First-principles data

formula, symmetry, system, method, calculated energy gap [eV]
SnAgTa6, "Pm-3, #200", -, HSE06, 0.0
ZrSi2O6, "C2/m, #12", -, r2SCANh, 5.3
Cs2RuBr5Cl, I4mm, -, HSE12s, 2.0
Pb3SnIr2, "Pn-3m, #224", under +1.5% shear between [001] and [110], r2SCAN+SOC, 0.0
Sc4Ag4Al3In, Imm2, -, r2SCAN, 0.0
MgZnS2, P3m1, +2.4% biaxial strain in the (0001) plane, r2SCAN+D4, 2.8
C15 Cr2Nb, -, +1.5% (001) biaxial strain, HISS, 0.0
Al4Se3S3, "Cm, #8", under uniaxial strain of +0.5% in the [001] direction, EV93, 1.9